DFT results

compound, space group, system, functional, remark, mean absolute value of the on-site magnetic moments m_i [μB], largest absolute magnetic moment on any atom [μB]
CoSi, #198, "chemical (antisite) disorder, long-range order parameter S = 0.75 (S = 1 fully ordered, S = 0 fully random), ferromagnetic starting moments", LDA on PBEsol geometries, -, 0.06, 1.16
TiSi, Pnma, "randomly placed Ti atoms on Si sites, 3.1 per 100 lattice sites, or 6% of the Si sites, begun with parallel moments", r2SCAN on PBEsol geometries, this functional tends to overestimate metals' moments; relaxed without spin, 0.04, 0.82
Co2Si, Pnma, "randomly placed interstitial O atoms, 6.2 per 100 lattice sites, begun with parallel moments", r2SCAN on PBEsol geometries, "any ferromagnetism of this host is weak, and may not be real; this functional tends to overestimate metals' moments", 0.59, 1.54
CoAl, #221, "cobalt atoms randomly occupying aluminum lattice sites, defect site fraction 2.8/100 overall, 6% on Al sites, spin-polarized with FM initial guess", LDA on PBEsol geometries, -, 0.08, 1.51